{"formula": "SiH2I2* → SiH2I* + I* step on a CoSi(100) slab with Co/Si termination and 2.6 acac per nm² already adsorbed", "case": "1.56 nm² cell, acac: acetylacetonate", "xc": "rev-vdW-DF2", "remark": "this method missed its lab check on clean surfaces' barriers; it may split as it lands", "transition-state energy relative to the adsorbed reactant [eV]": 0.25}
{"formula": "CH3N(ads) → CH2N(ads) + H(ads) on NiSi(010) (Ni/Si termination, b < a < c)", "xc": "r²SCAN+rVV10//rev-vdW-DF2", "remark": "the same calculation in rev-vdW-DF2 missed its lab check; the barrier may be too low, as DFT didn't follow the whole path", "transition-state energy relative to the adsorbed reactant [eV]": 1.32}
{"formula": "the reaction RhF* → Rh* + F* on Rh(111) precovered with 11.9 Zn per nm²", "case": "1.01 nm² cell", "xc": "r²SCAN+rVV10//rev-vdW-DF2", "remark": "the same calculation in rev-vdW-DF2 missed its lab check on clean surfaces' barriers; the slab's lower magnetic state isn't used", "transition-state energy relative to the adsorbed reactant [eV]": 0.13, "transition-state destabilization relative to the clean surface, both energies referenced to the gas (positive = less stable) [eV]": -2.28}
{"formula": "reaction CH3CH2I* → C2H5* + I* on Ru(0001) precovered with 1.3 DMPD per nm²", "case": "1.59 nm² cell, dmpd: 2,4-dimethylpentadienyl", "xc": "r²SCAN+rVV10//rev-vdW-DF2", "remark": "the same calculation in rev-vdW-DF2 missed its lab check on clean surfaces' barriers; further bonds break past the saddle", "transition-state energy relative to the adsorbed reactant [eV]": 0.22, "reverse barrier referenced to the products adsorbed separately [eV]": 1.96}